Simulation summary

Compound; System; Method; Remark; ²H QCC (C_Q) [MHz]; Asymmetry ηQ of the quadrupole coupling tensor
InGaZnO4 in the amorphous phase; "H atom (neighbours In at 1.73 Å (which has 3 O), In at 2.08 Å (5 O); nearest O at 2.40 and 2.80 Å) at an O vacancy holding one H (charge -1; as H on metal; the missing O was bonded to 3 In and 1 Zn; nearest metals Zn at 1.5 Å, Zn at 1.7 Å, Zn at 1.8 Å, Zn at 2.4 Å and Zn at 3.2 Å)"; DFT-r2SCAN; "such values missed their lab check, which had only other elements; a learned potential made the glass; metals trap two of the electrons, and in HSE06 such forms are almost never as stable as charge +1; includes a lasting rearrangement of the glass"; 0.075; 0.07
amorphous indium gallium zinc oxide with an atomic ratio of In:Ga:Zn = 5:1:3; "H atom (neighbours Zn at 1.74 Å (which has 3 O), In at 1.89 Å (5 O); nearest O at 2.59 and 2.61 Å) at an O vacancy holding two H (charge 0; as two H on metals; the missing O was bonded to 3 In and 1 Zn; nearest metals In at 2.0 Å, In at 2.5 Å, Zn at 2.5 Å, In at 2.7 Å and In at 2.8 Å)"; HSE06 on r2SCAN geometries; "such values missed their lab check, which had only other elements; a learned potential made the glass; includes a lasting rearrangement of the glass"; 0.052; 0.42
amorphous indium gallium zinc oxide with an atomic ratio of In:Ga:Zn = 4:2:3; "H atom (neighbours In at 1.87 Å (which has 4 O), In at 2.06 Å (4 O), Zn at 2.21 Å (3 O); nearest O at 2.64 and 2.67 Å) at an O vacancy holding one H (charge +1; as H on metal; the missing O was bonded to 2 In and 1 Zn; nearest metals In at 2.0 Å, Zn at 2.1 Å, In at 2.1 Å, Ga at 3.5 Å and In at 3.5 Å)"; DFT-r2SCAN; "such values missed their lab check, which had only other elements; a learned potential made the glass"; 0.036; 0.76
amorphous In-Ga oxide (In:Ga = 1:2); "H atom (neighbours Ga at 1.59 Å (which has 3 O); nearest O at 2.56 and 2.68 Å) at an O vacancy holding one H (charge +1; as H on metal; the missing O was bonded to 1 In and 2 Ga; nearest metals Ga at 1.9 Å, Ga at 2.0 Å, In at 2.3 Å, In at 3.3 Å and Ga at 3.5 Å)"; HSE06 on r2SCAN geometries; "such values missed their lab check, which had only other elements; a learned potential made the glass"; 0.067; 0.11